Simulation summary

compound & theory & remark & energy relative to the Pm-3n structure [meV/atom] \\
\hline
fcc cobalt & RPA@PBEsol & doubtful: it includes the strain energy of another functional's geometry & -111.0 \\